With PBEsol ΔSCF on HSE06 geometries, we obtain for an O atom (bonded to 2 Si at 1.62 to 1.66 Å with an angle of 136°; 3.6 Å from the defect's centre; 0.5 Å into the amorphous SiO2 from the interface) at a Si dangling bond (backed by three Si, a centre of the Pb family) (charge 0; spin moment 1 μB; 1.1 Å into the Si from the interface) in a stack of SiO2 on Si(111) (remark: atoms' shifts narrowly missed their lab check; one small model of the interface) an O 1s ΔBE, initial-state part (with defect minus without, same atom) of -0.02 eV and an O 1s ΔBE, final-state part (with defect minus without, same atom) of -0.01 eV.
Calculations on a surface O atom (bonded to H, O and Hf; accepting an H bond from O; 0.8 Å above the adsorbate-free surface's top heavy atom) beside reacted XeF2 (split into Xe (with no bond to the surface) and 2 × F (on Hf)) on HfO2(001) (monoclinic, hydroxylated, bridging OH at 7.6 nm⁻²) (areal coverage of 0.95 per square nanometer) with r²SCAN ΔSCF on r²SCAN+rVV10 geometries (remark: its lab check passed, but had no case like this; other products may be lower) yield an initial-state part of BE(O 1s) − BE(substrate O 1s) of 3.92 eV.
Calculations on an O atom (in a molecule with no bond to the surface; bonded to C; one of 6 alike) of intact adsorbed dicobalt hexacarbonyl tert-butylacetylene on amorphous SiO2 with a surface OH density of 4.1 nm⁻² (areal coverage of 0.69 per square nanometer) with r²SCAN ΔSCF on r²SCAN+rVV10 geometries (remark: not checked against measurements; one small patch, and a learned potential made the glass; the surface is metastable, as it has a lower form) yield an initial-state part of the O 1s shift (relative to O bonded to C in gaseous CCTBA) of 0.00 eV.
With r²SCAN ΔSCF, we obtain for the N-vacancy pair (N_O–V_Al) in rhombohedral AlLaO3 (R-3c, no. 167) (charge +2, atom: O with 1 N at 1.28 Å and 4 La at 2.67 to 3.00 Å, 1.3 Å from the defect) (remark: such values missed their lab check) an initial-state O 1s binding-energy shift with respect to the pristine crystal of 4.12 eV.
With r²SCAN ΔSCF on r²SCAN+rVV10 geometries, we obtain for an O atom (in a molecule with no bond to the surface; bonded to C; accepting 2 H bonds from O) of intact adsorbed benzaldehyde on hydroxylated α-Al2O3(0001), with 15.3 bridging OH per nm² (coverage 0.73 per nm²) (remark: its lab check passed, but had no case like this) an initial-state part of BE(O 1s) − BE(substrate O 1s) of 2.14 eV.